DFT results

LAK on r2SCAN geometries predicts that a Ga atom (bonded to 4 O; 2.81 Å from the defect) at an O vacancy holding two H (charge 0; as two H on metals; the missing O was bonded to 2 Ga and 1 Zn; nearest metals Ga at 1.7 Å, Zn at 1.8 Å, Ga at 2.1 Å, Ga at 3.0 Å and Ga at 3.3 Å) in amorphous Ga-Zn-O with Ga:Zn = 2:1 (remark: such values missed their lab check; a learned potential made the glass; the sign means little, as η is near 1) has a quadrupole coupling C_Q of ⁷¹Ga of 15.2 MHz.

LAK on r2SCAN geometries gives a Ga atom (bonded to 4 O; 2.05 Å from the defect) at an O vacancy (charge 0; the missing O was bonded to 1 In and 2 Ga; nearest metals Ga at 1.6 Å, Ga at 2.1 Å, In at 2.2 Å, Ga at 3.0 Å and Ga at 3.3 Å) in amorphous In-Ga oxide (In:Ga = 1:5) (remark: such values missed their lab check; a learned potential made the glass) a quadrupole coupling C_Q of ⁷¹Ga of 16.8 MHz.

r2SCAN with semicore states predicts that a Ga atom (bonded to 4 O at 1.82 to 1.91 Å) in amorphous Ga-Zn-O with Ga:Zn = 5:1 (quenched structure 8, no defects) (remark: such values missed their lab check; a learned potential made the glass) has a quadrupole coupling C_Q of ⁷¹Ga of 22.7 MHz.